Th$_{3}$Rh$_{3}$Sb$_{4}$ (I-43d)
functional: r2SCAN
mean atomic volume: 23.7 Å³/atom

Ta$_{4}$V$_{2}$Ni$_{16}$Ge$_{7}$ (I4/mmm)
functional: r2SCAN
mean atomic volume: 12.5 Å³/atom

CsRb$_{2}$Cu$_{3}$(AsO$_{4}$)$_{2}$ (R-3m)
functional: r2SCAN
mean atomic volume: 18.1 Å³/atom

CsB$_{2}$C$_{4}$N (P3)
functional: r²SCAN+rVV10
mean atomic volume: 14.7 Å³/atom